Relaxed structures from a DFT study of Mn substituting for Si at the (101) twin boundary in MnP-type NiSi

They can include metastable forms and reference structures, such as a clean host or a free molecule. Learned potentials proposed many of the starting structures, and made any amorphous part.

A bicrystal and its third vector (MnNi112Si111, net moment 4.4 μB), relaxed in r2SCAN:
224
Lattice="6.6893 7.5588 -0.0023 -6.6893 7.5588 -0.0023 0 -0.008 26.6675" pbc="T T T"
Si -4.182 5.133 0.211
Si 2.51 5.132 0.209
Si -0.836 4.467 0.303
Ni -2.244 6.388 0.345
Ni 0.572 6.388 0.344
Ni 4.445 6.389 0.345
Si -0.839 12.026 0.298
Ni 0.569 13.947 0.344
Ni -2.637 4.141 1.701
Ni 0.965 4.141 1.7
Ni -2.637 11.7 1.7
Ni 0.96 11.7 1.699
Si 0.84 1.824 1.823
Ni -4.184 7.777 1.775
Ni 2.507 7.777 1.778
Si -2.515 9.381 1.821
Si 0.841 9.383 1.823
Si 4.175 9.381 1.821
Ni -0.835 7.82 1.905
Ni 5.853 7.82 1.908
Si -2.506 6.308 2.585
Si 0.835 6.306 2.585
Si 4.183 6.307 2.586
Si 0.828 13.865 2.585
Si -0.836 4.371 3.194
Si -0.838 11.929 3.198
Si 2.508 4.405 3.32
Si 2.506 11.964 3.313
Si -4.184 8.863 3.828
Si 2.508 8.862 3.83
Si -0.838 1.303 3.888
Si -0.835 8.863 3.883
Ni -2.504 2.869 4.023
Ni 0.829 2.868 4.026
Ni -2.505 10.427 4.024
Ni 0.831 10.427 4.027
Ni -4.184 6.61 4.133
Ni -0.835 6.575 4.138
Ni 2.509 6.611 4.137
Ni -0.838 14.135 4.14
Ni -2.514 8.214 5.447
Ni -0.837 4.362 5.499
Ni 2.509 4.37 5.548
Ni -5.85 8.214 5.456
Ni 0.843 8.214 5.459
Ni 4.176 8.21 5.453
Ni -0.837 11.929 5.506
Ni 2.508 11.92 5.538
Si -2.508 5.946 5.677
Si 0.832 5.952 5.689
Si 4.182 5.954 5.701
Si 0.835 13.511 5.69
Si -2.506 2.849 6.29
Si 0.831 2.861 6.298
Si -2.506 10.42 6.29
Si 0.834 10.42 6.298
Si -4.181 8.5 7.021
Si -0.836 8.493 7.016
Si 2.513 8.482 7.032
Si 5.849 8.476 7.029
Si -4.181 5.39 7.647
Si -0.837 5.384 7.634
Si -0.839 12.958 7.649
Si 2.511 5.406 7.664
Ni -5.842 6.981 7.812
Ni -2.509 6.982 7.771
Ni 0.823 6.982 7.81
Ni 4.181 6.976 7.829
Ni -0.846 3.126 7.863
Ni 2.514 3.14 7.865
Ni -0.843 10.696 7.86
Ni 2.517 10.687 7.865
Ni -2.507 4.724 9.191
Ni 0.838 4.772 9.188
Ni 4.182 4.762 9.216
Ni 0.832 12.331 9.188
Ni -4.16 8.495 9.284
Ni -0.857 8.495 9.284
Ni 2.5 8.477 9.288
Ni 5.863 8.477 9.288
Si 0.839 2.481 9.431
Si 0.833 10.04 9.431
Si 4.181 10.028 9.487
Si -2.509 10.08 9.502
Si -2.508 6.933 9.996
Si -5.791 6.978 10.098
Si 0.773 6.978 10.095
Si 4.182 6.965 10.114
Si -4.173 5.039 10.748
Si -0.843 5.04 10.748
Si 2.491 5.068 10.805
Si -0.819 12.628 10.803
Ni 0.804 3.517 11.406
Ni 0.866 11.076 11.405
Si -0.833 1.95 11.504
Ni -2.508 3.54 11.549
Si -4.176 9.546 11.51
Si -0.841 9.545 11.51
Si 2.505 9.51 11.501
Ni -2.508 11.175 11.541
Ni -4.019 7.22 11.629
Ni -0.997 7.221 11.63
Ni 2.466 7.241 11.566
Ni 5.896 7.241 11.567
Ni -0.609 4.935 12.992
Ni 2.048 4.927 13.028
Mn 4.181 6.119 13.028
Si 0.786 6.874 13.049
Ni -0.374 12.486 13.025
Ni 2.281 12.493 12.99
Si -2.509 6.241 13.146
Si -5.802 6.874 13.051
Si 4.18 9.92 13.521
Si -2.509 10.093 13.533
Si 0.806 3.053 13.627
Si 0.868 10.611 13.626
Ni -0.572 1.135 13.683
Ni -4.408 8.747 13.681
Ni -0.609 8.748 13.681
Ni 2.244 8.693 13.68
Ni -0.993 3.393 15.035
Ni 2.61 3.425 15.048
Ni -0.938 10.984 15.045
Ni 2.665 10.952 15.034
Si 2.522 5.755 15.136
Ni -2.508 7.336 15.145
Si -0.851 13.312 15.133
Si -4.163 5.716 15.163
Si -0.855 5.715 15.163
Ni 4.182 7.346 15.174
Ni -5.818 7.304 15.255
Ni 0.799 7.304 15.253
Si -0.829 1.236 15.93
Si -4.176 8.826 15.925
Si -0.842 8.827 15.925
Si 2.502 8.793 15.928
Si 0.817 3.182 16.534
Si 0.855 10.74 16.534
Si -2.508 10.728 16.643
Si -2.508 3.135 16.671
Si -2.508 6.249 17.186
Si 4.181 6.244 17.175
Si 0.834 6.25 17.217
Si 0.838 13.809 17.217
Ni -0.831 4.681 17.373
Ni 2.494 4.689 17.362
Ni -0.821 12.248 17.359
Ni 2.504 12.241 17.371
Ni 0.84 0.978 17.482
Ni -2.507 8.51 17.474
Ni 0.829 8.537 17.482
Ni 4.183 8.501 17.494
Ni 0.833 3.187 18.845
Ni -4.178 6.901 18.802
Ni -0.84 6.898 18.805
Ni 2.511 6.896 18.8
Ni 5.85 6.894 18.803
Ni 0.838 10.746 18.845
Ni -2.509 3.188 18.895
Ni -2.509 10.748 18.877
Si -0.833 1.595 19.038
Si -4.182 9.167 19.019
Si -0.836 9.16 19.032
Si 2.505 9.161 19.022
Si -0.833 4.693 19.643
Si 2.506 4.695 19.631
Si -0.833 12.248 19.633
Si 2.505 12.258 19.637
Si -5.857 6.625 20.372
Si -2.506 6.621 20.374
Si 0.833 6.625 20.37
Si 4.183 6.62 20.371
Si 0.834 2.16 20.975
Si -2.508 9.714 20.984
Si 0.834 9.719 20.975
Si 4.181 9.71 20.992
Ni -4.181 8.13 21.122
Ni 2.507 8.128 21.127
Ni -2.514 4.417 21.213
Ni 0.842 4.42 21.209
Ni -0.836 8.13 21.163
Ni 5.853 8.129 21.169
Ni -2.514 11.978 21.208
Ni 0.84 11.979 21.209
Ni -0.835 2.781 22.532
Ni -0.836 10.34 22.527
Ni -4.183 10.375 22.532
Ni 2.505 10.375 22.535
Ni -5.859 6.631 22.644
Ni -2.504 6.63 22.642
Ni 0.829 6.631 22.641
Ni 4.185 6.631 22.641
Si -4.182 5.067 22.84
Si -0.837 5.067 22.784
Si 2.508 5.068 22.836
Si -0.837 12.626 22.779
Si -4.182 8.169 23.349
Si 2.507 8.168 23.353
Si -0.837 8.134 23.47
Si 5.853 8.134 23.474
Si 0.833 2.51 24.084
Si -2.506 10.07 24.081
Si 0.831 10.069 24.084
Si 4.183 10.071 24.084
Ni -0.835 4.024 24.762
Si -2.515 5.585 24.846
Si 0.841 5.587 24.845
Si 4.175 5.586 24.845
Ni -0.836 11.583 24.758
Si 0.84 13.146 24.845
Ni 2.507 3.982 24.89
Ni 2.506 11.54 24.891
Ni -5.726 7.903 24.966
Ni -2.637 7.903 24.964
Ni 0.963 7.903 24.969
Ni 4.052 7.904 24.968
Ni -2.244 2.594 26.325
Ni 0.571 2.592 26.324
Ni -2.245 10.152 26.322
Ni 0.57 10.151 26.324
Si -0.838 8.23 26.365
Si 5.852 8.231 26.367
Si -4.181 8.895 26.457
Si 2.508 8.897 26.46

A bicrystal and its third vector (MnNi56Si55, net moment 4.4 μB), relaxed in r2SCAN:
112
Lattice="6.6893 0 -0.0002 0 7.5588 -0.0043 -0.0007 -0.015 26.7105" pbc="T T T"
Si 2.508 5.136 0.212
Si 5.853 4.462 0.303
Ni 0.569 6.384 0.347
Ni 4.449 6.383 0.344
Ni 0.964 4.138 1.703
Ni 4.051 4.136 1.7
Ni 2.505 0.214 1.774
Si 0.842 1.821 1.825
Si 4.175 1.818 1.823
Ni 5.855 0.258 1.908
Si 0.832 6.303 2.589
Si 4.183 6.304 2.582
Si 5.852 4.368 3.197
Si 2.509 4.403 3.319
Si 2.507 1.3 3.828
Si 5.854 1.301 3.886
Ni 0.831 2.864 4.031
Ni 4.185 2.866 4.022
Ni 2.513 6.608 4.135
Ni 5.847 6.572 4.141
Ni 4.175 0.651 5.448
Ni 0.841 0.653 5.459
Ni 2.514 4.364 5.546
Ni 5.847 4.364 5.504
Si 0.834 5.94 5.673
Si 4.182 5.956 5.709
Si 0.833 2.861 6.303
Si 4.184 2.852 6.29
Si 2.521 0.932 7.027
Si 5.84 0.926 7.023
Si 2.518 5.396 7.663
Si 5.843 5.389 7.651
Ni 0.836 6.981 7.764
Ni 4.181 6.974 7.839
Ni 2.519 3.134 7.867
Ni 5.842 3.131 7.864
Ni 0.835 4.758 9.176
Ni 4.181 4.766 9.236
Ni 2.542 0.939 9.28
Ni 5.82 0.938 9.28
Si 0.836 2.468 9.438
Si 4.181 2.523 9.517
Si 0.836 6.961 9.981
Si 4.181 6.983 10.163
Si 2.495 5.074 10.811
Si 5.867 5.075 10.81
Ni 0.835 3.514 11.408
Si 2.5 1.981 11.532
Si 5.861 1.98 11.532
Ni 4.181 3.59 11.567
Ni 2.376 7.268 11.559
Ni 5.986 7.267 11.56
Ni 2.15 4.867 13.04
Ni 6.212 4.868 13.04
Mn 4.18 6.313 13.016
Si 0.837 6.786 13.17
Si 4.18 2.46 13.548
Si 0.837 3.012 13.643
Ni 2.28 1.131 13.715
Ni 6.082 1.133 13.715
Ni 2.634 3.388 15.082
Ni 5.727 3.388 15.081
Si 2.545 5.724 15.151
Si 5.816 5.722 15.151
Ni 4.182 7.335 15.244
Ni 0.835 7.3 15.319
Si 2.51 1.241 15.97
Si 5.852 1.243 15.971
Si 0.836 3.167 16.574
Si 4.181 3.136 16.695
Si 4.181 6.229 17.226
Si 0.836 6.227 17.257
Ni 2.499 4.668 17.406
Ni 5.864 4.667 17.406
Ni 4.182 0.937 17.541
Ni 0.835 0.96 17.529
Ni 2.511 6.878 18.845
Ni 5.85 6.875 18.848
Ni 0.835 3.167 18.888
Ni 4.181 3.167 18.93
Si 2.505 1.585 19.067
Si 5.856 1.578 19.079
Si 2.505 4.676 19.672
Si 5.857 4.67 19.676
Si 0.833 6.604 20.413
Si 4.184 6.601 20.415
Si 0.834 2.139 21.018
Si 4.181 2.131 21.034
Ni 2.507 0.55 21.171
Ni 5.854 0.55 21.213
Ni 0.842 4.4 21.252
Ni 4.175 4.397 21.253
Ni 2.506 2.795 22.579
Ni 5.855 2.759 22.574
Ni 0.83 6.609 22.684
Ni 4.185 6.607 22.683
Si 5.853 5.045 22.824
Si 2.507 5.045 22.883
Si 2.507 0.589 23.396
Si 5.853 0.553 23.52
Si 0.832 2.489 24.13
Si 4.183 2.49 24.129
Ni 5.853 4.005 24.804
Ni 2.507 3.96 24.939
Si 0.84 5.566 24.891
Si 4.174 5.565 24.889
Ni 0.966 0.323 25.013
Ni 4.05 0.324 25.011
Si 5.852 0.651 26.408
Ni 0.566 2.574 26.369
Ni 4.448 2.575 26.368
Si 2.508 1.328 26.501
